First-principles data

Mg3HgTe4 in P-43m, at 6 GPa
functional: PET-OMAD-S (machine-learned potential)
volume: 30 Å³/atom

AlZr2C MAX phase in P63/mmc, #194
functional: DFT-r2SCAN
volume: 17 Å³/atom